[harmonic transition-state theory on RPBE//rev-vdW-DF2] H-transfer step from adsorbed CH3CH2CH2C to the Mo(110) surface, CH3CH2CH2C* → CH3CH2CHC* + H*: log10 of the forward rate constant in s⁻¹ at 200 °C = 9.0, log10 of the forward rate constant in s⁻¹ at 300 °C = 9.7, log10 of the forward rate constant in s⁻¹ at 400 °C = 10.1, log10 kb (s⁻¹ per site, unit coverages) at 300 °C = 8.3
[harmonic transition-state theory on optB88-vdW//rev-vdW-DF2] H-transfer step H2O(ad) + hfac(ad) → OH(ad) + hfacH(ad) on the (0001) facet of Ru, Hhfac: hexafluoroacetylacetone (enol), hfac: hexafluoroacetylacetonate (remark: the same calculation in rev-vdW-DF2 missed its lab check on barriers; a lower minimum lies just before the saddle): 200 °C forward rate constant per site at unit coverages, log10(k/s⁻¹) = 11.4, 300 °C forward rate constant per site at unit coverages, log10(k/s⁻¹) = 11.4, 400 °C forward rate constant per site at unit coverages, log10(k/s⁻¹) = 11.4
[harmonic transition-state theory on RPBE//rev-vdW-DF2] surface reaction CCHCHCHC_ads → CHCHCHC_ads + C_ads over Rh(111): log10 of the forward rate constant in s⁻¹ at 200 °C = -5.2, log10 of the forward rate constant in s⁻¹ at 300 °C = -2.0, log10 of the forward rate constant in s⁻¹ at 400 °C = 0.2, log10 kb (s⁻¹ per site, unit coverages) at 300 °C = 4.3